Calculated properties

According to LDA, the polar Pca2₁ phase of Hf0.5Zr0.5O2 with 6.25 cat.% Ag and compensating vacancies on 4.69% of O sites (0 GPa, Hf15Zr15Ag2O61 quasirandom supercell, single configuration, single domain, 1-axis on the long axis, 3-axis on the polarization vector as defined from cubic fluorite) (remark: not checked against measurements) has a piezoelectric constant d31 of 4.3 pm/V, a piezoelectric constant d32 of -4.7 pm/V, a piezoelectric constant d15 of 4.0 pm/V and a piezoelectric constant d24 of 16.2 pm/V.
At the GGA-PBEsol level, polar orthorhombic (Pca21) Hf0.5Zr0.5O2 with La on 9.38% of the cation sites and V on 9.38% of the cation sites (stress-free, one quasi-random Hf13Zr13La3V3O64 cell, single domain, axis 1 the long one and 3 along the polarization as counted from fluorite) (remark: not checked against measurements; the polar phase is strongly distorted; uncertain, as one strain is very soft) shows a piezoelectric constant d31 of -56.5 pm/V, a piezoelectric constant d32 of -1.9 pm/V, a piezoelectric constant d15 of -61.1 pm/V and a piezoelectric constant d24 of 9.6 pm/V.
At the HSE level, Pca2_1 Hf0.5Zr0.5O2:(Gd,Ti) with 6.25% Gd and 3.12% Ti on the cation sublattice and 1.56% charge-compensating V_O on the O sublattice (0 GPa, Zr15Hf14Gd2TiO63 quasirandom supercell, single configuration, single domain, 1-axis on the long axis, 3-axis on the polarization vector as defined from cubic fluorite) (remark: not checked against measurements; uncertain, as one strain is very soft) shows a piezoelectric constant d31 of -18.9 pm/V, a piezoelectric constant d32 of -2.6 pm/V, a piezoelectric constant d15 of -12.9 pm/V and a piezoelectric constant d24 of 5.2 pm/V.